Simulation summary

crystal & theory & remark & result \\
\hline
aluminum atom replacing molybdenum in a free-standing 2H-MoSe₂ monolayer & r²SCAN+rVV10 & not checked against measurements & formation energy when neutral (from fcc Al and bcc Mo) 2.69 eV \\
iron interstitial embedded in the layer of an unsupported 2H-WS₂ monolayer & r²SCAN+rVV10 & the same atoms are lower as another defect; not checked against measurements & formation energy when neutral (from bcc Fe) 5.98 eV \\
free-standing hexagonal BN monolayer with one N atom replaced by Y & HSE06 hybrid DFT & the same atoms are lower as another defect; not checked against measurements & formation energy when neutral (from hcp Y and N2 gas) 9.83 eV \\
N on Se's site in free-standing monolayer WSe2 (2H) under 2% biaxial tension & HSE06 hybrid DFT & not checked against measurements & formation energy when neutral (from N2 gas and solid Se) 1.80 eV \\